C diffusion toward the bulk at the Al-terminated Al₃Ta(110) surface, carbon coverage 1.4 nm⁻², from the most favorable site on the surface to the most favorable one at most 2.15 Å beneath it | RPBE on rescaled rev-vdW-DF2 geometries (remark: not checked against measurements) | overall activation energy (no ZPE) 1.19 eV
interstitial H in amorphous In2O3 (in cells of 150 atoms), mean across sites | HSE06 (relaxed in HSE06) + transition-state theory with r²SCAN prefactors (remark: a learned potential made the glass; not checked against measurements) | common logarithm of the proton jump frequency in s⁻¹ from one O to another over the lowest barrier, charge state +1, at 100 °C 3.8 | common logarithm of the proton jump frequency in s⁻¹ from one O to another over the lowest barrier, charge state +1, at 250 °C 6.4 | common logarithm of the proton jump frequency in s⁻¹ from one O to another over the lowest barrier, charge state +1, at 400 °C 7.8